| compound | system | method | remark | segregation energy from its most stable site in bulk W (negative if bound) (most stable site) [eV] |
|---|---|---|---|---|
| Si at the Σ19 symmetric tilt GB with boundary plane (116) and tilt axis [1-10] in bcc W | with 1.62 solute atoms per square nanometre | DFT (PBEsol) | the same calculation in r2SCAN missed its lab check | -2.07 |